HSE06 gives Hf2N2S (P-3m1) a magnetic moment of 0.0 μB/atom.
r2SCAN+rVV10 predicts that Cu2HgSn2O4 (P2/m) has a magnetic moment of 0.0 μB/atom.
r2SCAN+rVV10 predicts that Ag3GaI4 (Pmna) has a magnetic moment of 0.0 μB/atom.
r2SCAN+U gives CaBiFeO4 (Pc) a magnetic moment of 0.0 μB/atom.
r²SCAN predicts that MoCuSi2 (Cm) has a magnetic moment of 0.0 μB/atom.
r²SCAN predicts that AlGe4 (Pmm2) has a magnetic moment of 0.0 μB/atom.
r²SCAN gives LiScAuAl (F-43m) a magnetic moment of 0.0 μB/atom.
r2SCAN+rVV10 predicts that HgNbSe3 (Cmcm) has a magnetic moment of 0.0 μB/atom.